Calculated properties

When α-cristobalite SiO2(101) (4.9 single silanols per nm²) with adsorbed InCl3 (not dissociated, surface concentration 0.61E14 cm-2) is calculated with ωB97M-V//r²SCAN+rVV10 (remark: the same calculation in r2SCAN+rVV10 missed its lab check; counts from the monomer, though the vapour can be largely dimers), the adsorption energy (negative if bound) is -1.30 eV.
We ran r2SCAN meta-GGA on an In atom (bonded to 6 O; 3.43 Å from the defect) at interstitial H (charge -1; as H on metal; nearest metals Zn at 1.7 Å, Ga at 1.9 Å, In at 3.0 Å, In at 3.3 Å and Zn at 3.4 Å) in amorphous form of InGaZnO4 (remark: such values missed their lab check, which had only other elements; a learned potential made the glass; usually not the lowest form at this charge) and found that its quadrupole coupling C_Q of ¹¹⁵In is 184 MHz and its field-gradient asymmetry η is 0.76.
When a C atom (bonded to 3 H and C; one of 3 alike) of intact adsorbed GaEt3 on amorphous HfO2 with 6.7 OH per nm² (coverage 0.84 per nm²) is calculated with HSE06 ΔSCF on r²SCAN+rVV10 geometries (remark: its lab check passed, but had no case like this; one small patch, and a learned potential made the glass), the core-level C 1s binding energy (from the vacuum level of the adsorbate-free surface, calibrated to one measured line) is 288.83 eV.
When the reaction CCHCH2CCCHCHC* → CCH2CHC* + CCHCHC* on Ru(0001) precovered with 2.0 CN per nm² (1.02 nm² cell) is calculated with rev-vdW-DF2 (remark: close to its periodic image, so may depend on the cell's size), the C-C distance in the transition state (breaking bond) is 1.90 Å, the magnitude of the transition state's imaginary frequency (rigid slab) is 539 cm-1, the net Bader charge on the adsorbate in the transition state is -1.58 e and the zero-point correction to the forward barrier is -0.07 eV.
We ran r2SCAN meta-GGA on the Co(Si) defect in 4H-silicon carbide (2b site, CN = 4 (C), d_avg = 1.89 Å) and found that its Bader charge of the Co atom (defect charge +1) is 0.85 e, its Bader charge of the Co atom (defect charge 0) is 0.86 e and its Bader charge of the Co atom (defect charge -2) is 0.85 e.
When the band of the Si-H stretch of SiH bonded to three Si (4 modes per cell) at the reacting site before the step Si-H* + SiCl4 → Si-SiCl3* + HCl on Si(100)-(2×1), with one H on each dimer atom (1.2 nm² cell) is calculated with GGA-PBEsol (remark: not checked against measurements), the infrared intensity (per cell, field normal to the surface) is 55 km/mol.
When an inhibitor layer of pyridine (bound by pyridine → C5H4N* + ½ H2) on Mo(110) (clean surface) (1.54 nm² supercell) is calculated with rev-vdW-DF2//r²SCAN+rVV10 (remark: r2SCAN+rVV10 missed its lab check on layers' densities and losses), the reaction energy per added molecule (from 0 to 0.7 per nm²) is -2.28 eV, the reaction energy per added molecule (from 0.7 to 1.3 per nm²) is -1.89 eV, the reaction energy per added molecule (from 1.3 to 2 per nm²) is -1.59 eV, the reaction energy per added molecule (from 2 to 2.6 per nm²) is -1.87 eV, the reaction energy per added molecule (from 2.6 to 3.3 per nm²) is -2.14 eV and the reaction energy per added molecule (from 3.3 to 3.9 per nm²) is -1.64 eV.
We ran GGA-PBEsol on monoclinic Hf0.5Zr0.5O2, space group P21/c, doped with strontium (3.12% of cation sites) and containing 1.56% compensating oxygen vacancies (εxx = εyy = 0% referred to the polar phase's (001) plane, this phase's own lowest-energy orientation, one SQS realization, Zr16Hf15SrO63) (remark: not checked against measurements) and found that its shortest edge of the pseudocubic cell is 5.040 Å, its middle edge of the pseudocubic cell is 5.253 Å and its longest edge of the pseudocubic cell is 5.287 Å.
We ran GGA-PBEsol on the C(i) defect in Rh (rhodium) in Fm-3m (remark: not checked against measurements) and found that its formation energy relative to that of C's most stable site is 0.00 eV.